rev-vdW-DF2 run on (CH₃)₃CN-precovered Mo(321) (3.0 (CH₃)₃CN per nm²) with adsorbed BH₃, cell cross-section 1.67 nm^2 (remark: the layer rearranges into a lower form than its reference; the search may have missed a lower arrangement of the layer) finished: adsorbate net charge from Bader charge analysis = -0.89 e, adsorption-induced work function change = 0.00 eV, wavenumber of the stiffest harmonic adsorbate mode = 1920 1/cm
rev-vdW-DF2 run on N₂H₄ coadsorbed with acac on Ir(111) (acac preadsorbed at 1.9 nm⁻²), 1.61 nm² cell, acac: acetylacetonate finished: adsorbate net charge from Bader charge analysis = 0.23 e, adsorption-induced work function change = -0.14 eV, wavenumber of the stiffest harmonic adsorbate mode = 3359 1/cm